With DFT (PBEsol), we obtain for Ta3NbW8 (P3m1) a density of states within about 0.4 eV of the Fermi level of 0.486 states/eV per atom.

With HISS, we obtain for a substitutional palladium impurity at the rhodium site in BaRh$_{2}$In$_{9}$ (P6/mmm) (1 in every 4 substituted) a density of states within about 0.4 eV of the Fermi level of 0.238 states/eV per atom.

With rSCAN, we obtain for ordered Pd$_{4}$Te$_{0.5}$S$_{0.5}$ (P$\bar{4}$) a density of states within about 0.4 eV of the Fermi level of 0.516 states/eV per atom.

Calculations on a substitutional lead impurity at the tungsten site in WRh$_{3}$ (P6$_{3}$/mmc) (1 in every 6 substituted) with DFT (PBEsol) yield a density of states within about 0.4 eV of the Fermi level of 0.708 states/eV per atom.

Calculations on a neutral vacancy on the niobium sublattice (15-fold site) in Nb$_{5}$GaSn$_{2}$ (C2/c) (32-atom supercell) with DFT (PBEsol) yield a density of states within about 0.4 eV of the Fermi level of 0.647 states/eV per atom.

Calculations on Nb$_{2}$WTiO$_{8}$ (Cmmm) with DFT (r2SCAN) yield a density of states within about 0.4 eV of the Fermi level of 0.364 states/eV per atom.

With rMS-RPBEl, we obtain for Hf substituting for W in TaWMoP3 (R3) (1 in 4) a density of states within about 0.4 eV of the Fermi level of 0.411 states/eV per atom.

With hybrid DFT (HSE06), we obtain for a substitutional niobium impurity at the tantalum site (site 3 of 5) in Ta$_{5}$W$_{2}$CN$_{6}$ (P3m1) (6.67% Nb doping) a density of states within about 0.4 eV of the Fermi level of 0.240 states/eV per atom.

Calculations on a substitutional scandium impurity at the tantalum site in Ta$_{2}$W$_{3}$Mo$_{2}$ (C2/m) (12.5% Sc doping) with WC yield a density of states within about 0.4 eV of the Fermi level of 0.512 states/eV per atom.

With HSEsol, we obtain for Ti$_{5}$GaSi$_{2}$ (I4/mcm) a density of states within about 0.4 eV of the Fermi level of 0.793 states/eV per atom.

With hybrid DFT (HSE06), we obtain for a substitutional copper impurity at the indium site in Ni$_{3}$In (Pm$\bar{3}$m) (1 in every 8 substituted) a density of states within about 0.4 eV of the Fermi level of 0.362 states/eV per atom, a spin polarisation near the Fermi level of -23.64 %, a net spin moment of the cell of 11.68 μB and a largest spin moment on one atom of 0.640 μB.

With OFR2, we obtain for Cl substituting for S (4-fold site) in V3S4 (P63/m) (12.5% Cl) a density of states within about 0.4 eV of the Fermi level of 0.436 states/eV per atom.

With DFT (r2SCAN), we obtain for a substitutional carbon impurity at the phosphorus site in LaPd$_{4}$P$_{2}$ (P4$_{2}$/mnm) (1 in every 8 substituted) a density of states within about 0.4 eV of the Fermi level of 0.544 states/eV per atom.

Calculations on TiAs (P2$_{1}$3) with r2SCAN-L yield a density of states within about 0.4 eV of the Fermi level of 0.515 states/eV per atom.

Calculations on PtPd$_{4}$Bi (C2/m) with optB88-vdW yield a density of states within about 0.4 eV of the Fermi level of 0.787 states/eV per atom.

Calculations on CrMnFeGa (F$\bar{4}$3m) with DFT (PBEsol) yield a density of states within about 0.4 eV of the Fermi level of 0.988 states/eV per atom.

Calculations on a neutral vacancy on the silicon sublattice in SrRh$_{2}$SiGe (I4mm) (25-atom supercell) with r2SCAN+SOC yield a density of states within about 0.4 eV of the Fermi level of 0.378 states/eV per atom.

With r2SCAN+SOC, we obtain for a substitutional tungsten impurity at the zirconium site (site 1 of 2) in ScHfZr$_{6}$ (P$\bar{6}$m2) (1 in every 18 substituted) a density of states within about 0.4 eV of the Fermi level of 0.918 states/eV per atom.

With DFT (PBEsol), we obtain for Zr substituting for Eu in EuCuOSe (P4/nmm) (1 in 8) a density of states within about 0.4 eV of the Fermi level of 1.497 states/eV per atom, a spin polarisation near the Fermi level of 88.47 %, a net spin moment of the cell of 43.53 μB and a largest spin moment on one atom of 6.160 μB.

With DFT-LDA, we obtain for a neutral vacancy on the molybdenum sublattice (site 2 of 3) in NbMo$_{3}$Se$_{6}$Te$_{2}$ (P3m1) (36-atom supercell) a density of states within about 0.4 eV of the Fermi level of 0.462 states/eV per atom.

With r2SCAN+SOC, we obtain for a substitutional germanium impurity at the molybdenum site in WC-type MoC (1 in every 18 substituted) a density of states within about 0.4 eV of the Fermi level of 0.278 states/eV per atom.

With DFT (PBEsol), we obtain for Mo substituting for Sb in PtSbSe (P3m1) (1 in 9) a density of states within about 0.4 eV of the Fermi level of 0.381 states/eV per atom.

Calculations on a neutral zirconium-on-rhodium antisite defect in Zr$_{2}$MoRh (Fm$\bar{3}$m) (32-atom supercell) with LAK (remark: doubtful) yield a density of states within about 0.4 eV of the Fermi level of 0.621 states/eV per atom.

Calculations on a neutral Au vacancy in AuAg7 (Fm-3m) (32-atom cell) with DFT (PBEsol) (remark: doubtful) yield a density of states within about 0.4 eV of the Fermi level of 0.265 states/eV per atom.

Calculations on a substitutional silver impurity at the platinum site in orthorhombic PtSi (1 in every 16 substituted) with WC yield a density of states within about 0.4 eV of the Fermi level of 0.267 states/eV per atom.

Calculations on Ta2CSi (P63/mmc) with OFR2 yield a density of states within about 0.4 eV of the Fermi level of 0.333 states/eV per atom.

With DFT (r2SCAN), we obtain for MoAl (P4/nmm) a density of states within about 0.4 eV of the Fermi level of 0.481 states/eV per atom, a shear modulus (Hill average) of 111.2 GPa, a Young's modulus (Hill average) of 276.0 GPa, an elastic constant C11 of 312.5 GPa, an elastic constant C12 of 89.72 GPa and an elastic constant C13 of 130.2 GPa.

With mBEEF, we obtain for a substitutional cobalt impurity at the iron site in HfFeAl$_{5}$ (P4/mmm) (1 in every 4 substituted) a density of states within about 0.4 eV of the Fermi level of 0.367 states/eV per atom.

Calculations on a substitutional oxygen impurity at the selenium site (site 4 of 5) in ordered PtS$_{0.2}$SeTe$_{0.8}$ (P3m1) (1 in every 15 substituted) with r2SCAN+D3(BJ)-ATM yield a density of states within about 0.4 eV of the Fermi level of 0.279 states/eV per atom.

With DFT (PBEsol), we obtain for a neutral nickel self-interstitial in NiZnAs (P4/nmm) (24-atom supercell) a density of states within about 0.4 eV of the Fermi level of 0.459 states/eV per atom.

With r2SCAN+SOC, we obtain for a substitutional platinum impurity at the copper site (site 3 of 4) in NiCu$_{3}$ (R$\bar{3}$m) (16.7% Pt doping) a density of states within about 0.4 eV of the Fermi level of 0.717 states/eV per atom.

Calculations on Nb$_{5}$V$_{3}$Pd (Imm2) with WC yield a density of states within about 0.4 eV of the Fermi level of 1.056 states/eV per atom.